DFT results

- unsupported 4-cation-layer slab model of the rutile (P42/mnm) TiO2 (110) surface, 2×1 cell, with 2 HCl taken up on each face per 38 Å² cell: LDA on r2SCAN+rVV10 geometries (remark: not checked against measurements; these methods wrongly put other TiO2 phases below rutile) energy relative to the bulk rutile (P42/mnm) phase and free HCl at 0 K -92.0 meV per cation